Calculated properties

Q: What does r2SCAN give for cleavage through a sheet of Cr on Ti sites in the (100) plane of TiN (space group Fm-3m) (2.79 Cr per nm² or 1 per 4 primitive cells of the plane, neutral cell, cut between atomic planes 2.12 Å apart, with Ti and N outermost on both sides)?
A: The rigid decohesion energy at an opening of 2.2 Å is 3.217 J/m2 and the unrelaxed cleavage energy at full separation is 3.469 J/m2.

Task: estimate the HSE06 result for near-interface N_O plus F in an a-Al2O3/a-InGaZnO4 stack (2.5 Å from interface 1 on the amorphous InGaZnO4 side) (remark: one site in one model; one charge is only metastable; the glass itself may hold the carrier; includes a wider rearrangement of the stack; this method missed its lab check).
Answer: ε(+3/+2) − E_VBM, a-InGaZnO4 2.87 eV

Q: What does ωB97M-V/SMD//B3LYP-D4 give for the reaction Si(OH)3-OH + H2O (Si–O cleavage, aq) (1 further explicit water, in pure water, an alternative to the lowest path found, associative path) (remark: this method missed its lab check)?
A: The Gibbs free energy barrier at 25 °C (largest rise from the reactants or any preceding minimum) is 107.1 kJ/mol.

Q: What does HISS give for substitutional carbon (C_O) near the interface in an amorphous SiO2-on-InGaZnO4 stack, both layers amorphous (5.4 Å from interface 1 on the amorphous InGaZnO4 side) (remark: one site in one model; the glass itself may hold the carrier; includes a wider rearrangement of the stack; a lower state of another sort isn't counted; an unsure charge correction; its depth differs with its charge; the same calculation in HSE06 missed its lab check)?
A: The ε(+6/+4) − E_VBM, a-InGaZnO4 is 2.71 eV.

Task: estimate the r2SCAN result for a Zn atom (bonded to 4 O; 3.76 Å from the defect) at an O vacancy (charge 0; the missing O was bonded to 2 In, 1 Ga and 1 Zn; nearest metals Ga at 1.6 Å, In at 1.9 Å, Zn at 2.3 Å, In at 2.7 Å and Ga at 3.0 Å) in a-InGaZnO (In:Ga:Zn = 1:1:2) (remark: not checked against measurements; a learned potential made the glass; includes a lasting rearrangement of the glass; with the core hole its sign may differ).
Answer: Zn 1s XPS binding energy shift (initial-state approximation) referenced to the mean of all Zn sites in the defect-free film -0.03 eV and initial-state contribution to the Zn 1s binding energy shift, referenced to the same atom with no defect present 0.00 eV

Task: estimate the r2SCAN+rVV10 with HSE06 band edges result for a palladium atom occupying an antimony lattice site (Pd_{Sb}) in orthorhombic antimony trisulfide (Wyckoff position 4c, coordinated by 5 S at an average distance of 2.70 Å, most favourable growth conditions, Δμ_Pd = -0.85 eV and Δμ_Sb = -0.66 eV relative to the elemental phases) (remark: not checked against measurements).
Answer: defect formation energy of the +1 charge state for EF at the valence band edge 0.76 eV, defect formation energy of the 0 charge state for EF at the valence band edge 1.14 eV, defect formation energy of the -1 charge state for EF at the valence band edge 1.93 eV, defect formation energy of the -2 charge state for EF at the valence band edge 3.51 eV, defect formation energy of the -3 charge state for EF at the valence band edge 4.48 eV and formation energy ΔEf with the Fermi level at the center of the bandgap 1.02 eV

Q: What does HSE06 give for an O vacancy with added NH near the interface of monoclinic HfO2(001) on amorphous SiO2 (0.7 Å into the monoclinic HfO2 from interface 1) (remark: one site in one model; this method missed its lab check)?
A: The Fermi contact coupling of 14N at the atom carrying the most spin, charge state +1 is 26.1 MHz.

Q: What does r2SCAN on HSE06 geometries give for the aluminum–tantalum complex (Al_{Zr}–Ta_{Hf}) in HZO (space group #7) (polar orthorhombic phase, Hf and Zr in alternate (001) planes, charge +1, spin 1/2, about C1 symmetry, nucleus: O with 1 Al at 1.98 Å, 1 Zr at 2.04 Å and 1 Hf at 2.15 Å, 2.43 Å from the atom with the most spin) (remark: a lower, rearranged state exists)?
A: The oxygen-17 quadrupole coupling constant (QCC) is -1.77 MHz and the spin density integrated over the atom's Voronoi cell is 0.154 electrons.

Q: What does rev-vdW-DF2//r2SCAN+rVV10 give for the reaction N2H4 → NHNH2* + H* (dissociative adsorption) on clean (111) surface of Cu (0.88 nm² simulation cell) (remark: r2SCAN+rVV10 missed its lab check on barriers)?
A: The activation barrier relative to the adsorbed state is 1.25 eV, the transition-state energy relative to the separated reactants is 0.50 eV, the reverse activation energy is 1.12 eV and the ΔE‡_overall, largest rise from any state to a subsequent one is 1.25 eV.

Q: What does BEEF-vdW on rev-vdW-DF2 geometries give for an ordered monolayer of the carboxylic acid C19H38O2 (R-COOH → RCOO* + ½ H2, R = octadecyl) on bare Nb(110) (5.21 molecules per nm², 2 per cell) (remark: not checked against measurements)?
A: The work function Φ of the uncoated substrate is 4.68 eV.

Task: estimate the r2SCAN result for the aluminum–sulfur complex (Al_{Hf}–S_{O}) in m-hafnium oxide (O site (4 × Hf, 2.14–2.25 Å), q = -1) (remark: such values missed their lab check).
Answer: O 1s EB(defective) − EB(pristine) in the initial-state picture for an atom 2.1 Å from the defect centre -0.37 eV, O 1s EB(defective) − EB(pristine) in the initial-state picture for an atom 2.3 Å from the defect centre -0.29 eV, O 1s EB(defective) − EB(pristine) in the initial-state picture for an atom 2.4 Å from the defect centre -0.37 eV, O 1s EB(defective) − EB(pristine) in the initial-state picture for an atom 2.5 Å from the defect centre -0.65 eV, O 1s EB(defective) − EB(pristine) in the initial-state picture for an atom 2.6 Å from the defect centre -1.01 eV and O 1s EB(defective) − EB(pristine) in the initial-state picture for an atom 2.9 Å from the defect centre -0.25 eV

Q: What does LAK on r2SCAN geometries give for an O atom (bonded to 4 In; 3.15 Å from the defect) at interstitial H (charge -1; as H on metal; nearest metals In at 1.9 Å, In at 2.0 Å, In at 2.6 Å, In at 3.2 Å and In at 3.5 Å) in amorphous indium-zinc oxide (1:1 In:Zn) (remark: such values missed their lab check; a learned potential made the glass; usually not the lowest form at this charge)?
A: The ¹⁷O C_Q is -1.90 MHz.

Task: estimate the PBEsol ΔSCF on r2SCAN+rVV10 geometries result for a C atom (in C6H19N3OTa; bonded to 3 H and N; one of 6 alike) of the adsorbed product of the step O-Ta(NMe2)4* + H2O → O-Ta(NMe2)3(OH)* + HNMe2 (earlier: Ta(NMe2)5 binds at O-H and loses NMe2 as HNMe2) on OH-terminated amorphous Ta2O5 (4.7 OH nm⁻²) (adsorption density 0.79 nm⁻²) (remark: its lab check passed, but had no case like this; one small patch, and a learned potential made the glass; the surface is metastable, as it has a lower form; the product may have lower forms).
Answer: C 1s binding energy (referenced to the vacuum level of the adsorbate-free surface, calibrated to one measured line) 290.23 eV

Q: What does LAK on r2SCAN geometries give for an O atom (bonded to 2 In and 2 Zn at 1.99 to 2.24 Å) in amorphous In-Ga-Zn oxide (In:Ga:Zn = 2:1:3) (defect-free, quenched sample 7) (remark: such values missed their lab check; a learned potential made the glass)?
A: The ¹⁷O C_Q is -2.49 MHz.

Task: estimate the ωB97M-V//ωB97X-D3(BJ) result for the homogeneous gas reaction in which RuOF4 and SiH(CH3)3 swap ligands to yield RuH(O)F3 and SiF(CH3)3 (remark: not checked against measurements; a species has a lower, rearranged form).
Answer: enthalpy of reaction at 298 K -197.3 kJ/mol, ΔG_rxn (100 °C, 1 bar) -203.4 kJ/mol, ΔG_rxn (200 °C, 1 bar) -205.1 kJ/mol, ΔG_rxn (300 °C, 1 bar) -206.8 kJ/mol and ΔG_rxn (400 °C, 1 bar) -208.4 kJ/mol

Q: What does r2SCAN on HSE06 geometries give for a silver atom occupying a gallium lattice site (Ag_{Ga}) in gallium nitride (charge -1, spin 1/2, about C3v symmetry, nucleus: N with 3 Ga at 1.88 to 1.90 Å and 1 Ag at 2.20 Å, 3.53 Å from the atom with the most spin, mean of 3 alike)?
A: The ¹⁴N nuclear quadrupole coupling constant is -1.08 MHz and the spin density integrated over the atom's Voronoi cell is 0.068 electrons.

Task: estimate the RPBE result for C diffusion along the Σ7 (21-30)[0001] symmetric tilt grain boundary in hcp Ru (remark: the same calculation in r2SCAN missed its lab check).
Answer: energy change on segregation from the lowest-energy site in bulk Ru (negative if energetically favourable) -1.13 eV

Task: estimate the r2SCAN result for interstitial C in PtAl2 (space group Fm-3m) (another low site, C takes a site of Pt and pushes that atom out, C next to 6 Al, host Pt displaced off the lattice sites, 0.60 Å from the nearest ideal Pt site) (remark: rough, from a coarse k-mesh).
Answer: relaxation volume -5.6 Å^3

Task: estimate the DD-r2SCAN result for an antimony atom occupying a silicon lattice site (Sb_{Si}) in disilicon dinitride oxide (space group #36) (N↑ − N↓ equivalent to 1 μB at q = -2 and 0 μB at q = -3, higher-lying local minimum at q = -3) (remark: one charge is never the lowest (negative U); the same atoms are lower as another defect; such values missed their lab check).
Answer: Franck-Condon photoionization energy for electron release from charge -3 2.84 eV, vertical photoluminescence energy for hole capture at charge -3 5.20 eV and vertical photoionization energy for hole emission from charge state -2 8.01 eV

Q: What does harmonic transition-state theory on r2SCAN+rVV10//rev-vdW-DF2 give for decomposition of adsorbed Co(CO)3(NO) to adsorbed Co(CO)2(NO) and adsorbed CO on Co/Si-terminated CoSi2(110) (remark: the same calculation in rev-vdW-DF2 missed its lab check on barriers; the barrier may be far too high, as the path may not begin at the reactant's lowest pose; it probably has a faster way to split; the saddle is mainly another motion than the bond's breaking)?
A: The base-10 logarithm of the per-site reverse rate constant in s⁻¹ at 300 °C and unit coverages is 1.8 and the log10 of the reactive sticking probability at 300 °C is 0.0.

Task: estimate the r2SCAN result for an As dangling bond with one As, one Ga and one In back-bond near the Al2O3/As-terminated In0.5Ga0.5As(001) interface (1.3 Å into the In0.5Ga0.5As from interface 1, the upper As-terminated (001) face of In0.5Ga0.5As against Al2O3, total charge -1, reaction: As-H → bare As + H in a nearby bond) (remark: one path at one site in one model; the bonds that change differ from those named; an end point may not be fully relaxed; may include a change elsewhere in the stack; the path dips below its end; not checked against measurements).
Answer: energy of the final state relative to the neutral passivated site alone and an electron at the conduction edge of In0.5Ga0.5As 0.81 eV

Task: estimate the r2SCAN-D4//ωB97X-D3(BJ) result for the gas-phase dissociative ionization e⁻ + V(NMe2)4 → V(NMe2)3 + NMe2⁺ (rearranged) + 2 e⁻ (remark: not checked against measurements).
Answer: thermodynamic energy threshold E_thr at 0 K 9.02 eV

Q: What does HSE06 give for the fluorine–yttrium complex (F_{O}–Y_{Zr}) in zircon (ZrSiO4) (charge +1, spin 1/2, about C1 symmetry, nucleus: Si with 4 O at 1.60 to 1.67 Å, 1.67 Å from the atom with the most spin) (remark: the isotropic part lacks core polarization)?
A: The smallest-magnitude principal value of the ²⁹Si hyperfine tensor is 20.5 MHz, the median-magnitude eigenvalue of A(²⁹Si) is 22.1 MHz and the silicon-29 hyperfine interaction along the principal axis of strongest coupling is 23.3 MHz.

Q: What does r2SCAN+rVV10 on r2SCAN geometries give for one impact of a neutral 25 eV Ar atom on Cl/Si(100)-(2×1) at 1 ML, one Cl on every dimer atom, with 6.8 per nm² of the Cl exchanged for F (normal-incidence trajectory, lateral offset 1.31 Å from Si (2.5 Å below top) and 0.63 Å from Si (3.8 Å below top), T = 0 K) (remark: not checked against measurements; not converged with the k-mesh; one trajectory, not a mean)?
A: The ΔE_final of the relaxed Ar-holding slab and everything that left it, at rest, relative to the untouched slab plus free Ar is 7.73 eV.